{"formula": "Ba₅BiGe₂", "sg": "Fmmm", "case": "As_Ge center, 1 out of 8", "xc": "r2SCAN", "DOS near EF (about ±0.4 eV) [states/eV per atom]": 0.390}